Computed values

Formula	Symmetry	Case	Method	Calculated band gap [eV]
KBr3	R-3m	(10-10) surface, 10.7 Å film	HSE06	2.97